Pca2₁ Hf<sub>0.5</sub>Zr<sub>0.5</sub>O<sub>2</sub> with 6.25% Ti on the cation sites, (001) film at 0% biaxial strain, one quasi-random Hf15Zr15Ti2O64 cell; r2SCAN+rVV10; ECN of Ti 5.9; average first-shell bond length of Ti 2.015 Å; ECN of Hf 6.8; average first-shell bond length of Hf 2.130 Å; ECN of Zr 6.7; average first-shell bond length of Zr 2.143 Å
4H-SiC (P63mc), N on C's site next to O on C's site, 4H polytype, charge 0, spin 1/2, on the hexagonal site of C and the quasi-cubic site of C, about Cs symmetry, nucleus: Si with 2 C at 1.87 Å and 1 Si at 2.47 Å, with the most spin; DFT-HSE06 (remark: this charge is never the stable one; the isotropic part lacks core polarization); ²⁹Si HFC A<sub>xx</sub> (principal value of smallest magnitude) -620 MHz; median-magnitude eigenvalue of A(²⁹Si) -621 MHz; ²⁹Si principal hyperfine coupling constant of largest magnitude -798 MHz
zinc-blende gallium arsenide, arsenic-site bismuth (Bi<sub>As</sub>), neutral, 1e20 defects/cm³; r2SCAN + T-matrix and Boltzmann transport (remark: this method missed its lab check); mean defect scattering rate of 0.5 THz phonons 0.050 ns⁻¹; mean defect scattering rate of 1 THz phonons 1.6 ns⁻¹; mean defect scattering rate of 1.5 THz phonons 80 ns⁻¹; mean defect scattering rate of 2 THz phonons 57 ns⁻¹; mean defect scattering rate of 3 THz phonons 38 ns⁻¹; mean defect scattering rate of 4 THz phonons 9.8 ns⁻¹
dissociation of adsorbed CH<sub>2</sub>CCCHCHCH into adsorbed CH<sub>2</sub>CCCHCHC and H on the Al/Ir-terminated IrAl(110) surface; r2SCAN+rVV10//rev-vdW-DF2 (remark: the same calculation in rev-vdW-DF2 missed its lab check); forward activation barrier from the adsorbed reactant 1.01 eV
Ga adatom on free-standing monolayer GaTe; rev-vdW-DF2; equilibrium charge state at midgap 1 e
fluorinated anatase TiO2(001), with 4.7 terminal F per nm², etch step HCl(g) → Cl (on 1 Ti) + H (on 1 O) (HCl splitting its H-Cl bond, starting over Ti and O), 1.28 nm² cell; rev-vdW-DF2//r2SCAN+rVV10 (remark: not checked against measurements); ΔE‡ relative to the adsorbed state 0.19 eV; apparent activation barrier relative to the separated reactants 0.02 eV; activation barrier in the reverse direction 0.45 eV; largest cumulative energy rise between any state and a later one on the reaction pathway 0.19 eV
bare (100) face of TiN, C atom (bonded to H, C and N, and to Ti of the surface; one of 2 alike) of intact adsorbed pyridine, coverage 0.86 per nm²; r2SCAN ΔSCF on r2SCAN+rVV10 geometries (remark: its lab check passed, but had no case like this); binding energy of the C 1s photoemission line (zero at the Fermi level, calibrated using one measured line) 285.08 eV
Heusler LiNi<sub>2</sub>Sn, r2SCAN structure; LAK (remark: the lattice has imaginary phonons at 295 K in one or more functionals); Sharvin conductance per unit area through the (001) plane 0.987 ×10¹⁵ S/m²; Sharvin conductance per unit area through the (110) plane 1.01 ×10¹⁵ S/m²; Sharvin conductance per unit area through the (111) plane 1.05 ×10¹⁵ S/m²
peroxide defect formed by hole self-trapping (charge state +2) in amorphous In-Ga-Zn-O (In:Ga:Zn = 4:1:1), on atoms within a few Å of an O site at the top of the valence band, originally bonded to Zn at 1.91 Å, Zn at 1.91 Å, In at 2.12 Å; HISS (remark: a learned potential made the glass; not checked against measurements, and a related check on crystals missed; a single hole may be bound too weakly; one site in one model); effective correlation energy U -0.79 eV
reaction Al(CH3CH(CH2)CH3)* + H* → Al* + CH3CH(CH3)CH3* on Al-terminated Al3Ti(110); rev-vdW-DF2; stretched Al-C bond length in the TS geometry (bond breaking) 2.21 Å; d<sub>TS</sub>(C-H), forming bond 1.44 Å; rigid-slab imaginary frequency at the first-order saddle point, given as a positive number 1303 1/cm; Q<sub>ads</sub>^TS (Bader, net) -0.22 e; zero-point energy correction to the forward activation energy -0.03 eV
OH-terminated amorphous Al<sub>2</sub>O<sub>3</sub> (7.2 OH nm⁻²), reaction [C6H5S]* + MoCl5 → Cl* + [C6H5S]MoCl4 at a full inhibitor layer of benzenethiol (bound by PhSH + OH* → C6H5S* + H2O; 2.7 per nm²), 1.11 nm² cell, gas at 10 Pa; transition-state theory on optB88-vdW//r2SCAN+rVV10 (remark: not checked against measurements; in the adsorbed product the ligand only bridges to the surface; one patch of a glass that a learned potential made; the slab has a lower form; with estimated vibrations); log10[k<sub>des</sub>(product) (s⁻¹)] at 400 °C 12.2
pair of neutral Mg and Xe atoms in vacuum, lowest electronic state found, classical scattering by the repulsive part of the potential, by centre-of-mass energy; scalar-relativistic Hartree-Fock (remark: not checked against measurements); σ<sub>MT</sub>(E = 100 eV) 4.29 Å²; σ<sub>MT</sub>(E = 300 eV) 2.40 Å²; σ<sub>MT</sub>(E = 1000 eV) 1.20 Å²; σ<sub>MT</sub>(E = 3000 eV) 0.557 Å²
trinickel silicide (Pm-3m, No. 221), vacancy on the silicon sublattice (V<sub>Si</sub>); r2SCAN + dilute-defect thermodynamics with r2SCAN vibrations (remark: this method missed its lab check on diffusion in compounds; uses lower magnetic states in which it wasn't relaxed); base-10 logarithm of the equilibrium number of defects per lattice site at 400 °C in the stoichiometric compound -15.1; log₁₀ of the thermal-equilibrium defect concentration per lattice site at 400 °C for an 0.2 at.% Ni excess -11.8; log₁₀ of the thermal-equilibrium defect concentration per lattice site at 400 °C for an 0.2 at.% Si excess -18.3
SiO<sub>2</sub> (amorphous, ordinary density, from bond switching), one CO2 molecule; transition-state theory on PBE0-D3(BJ) on r2SCAN+rVV10 geometries (remark: not checked against measurements; the glass is a bond-switching model; uncertain by an order of magnitude or more; a real film may be far more permeable); log10 of the permeability coefficient in mol/(m·s·Pa) at infinite dilution and 200 °C, median over 5 simulation cells -24.7; log10 of the permeability coefficient in mol/(m·s·Pa) at infinite dilution and 400 °C, median over 5 simulation cells -22.1; log10 of the permeability coefficient in mol/(m·s·Pa) at infinite dilution and 900 °C, median over 5 simulation cells -19.3
reaction Ta(N(CH3)2)3(NH2)* → Ta(N(CH3)2)2(NH2)* + N(CH3)2* on N-terminated ε-TaN(10-11); optB88-vdW//rev-vdW-DF2 (remark: this method puts whole depositions too far uphill); reaction energy with each species adsorbed separately -0.52 eV
rutile SnO2 (P42/mnm), Ni on Sn's site, neutral, 1e20 defects/cm³, averaged over directions; r2SCAN + T-matrix and Boltzmann transport (remark: this method missed its lab check); lattice contribution to the thermal conductivity at 200 K 60.2 W m⁻¹ K⁻¹; lattice contribution to the thermal conductivity at 400 K 28.7 W m⁻¹ K⁻¹; lattice contribution to the thermal conductivity at 600 K 18.9 W m⁻¹ K⁻¹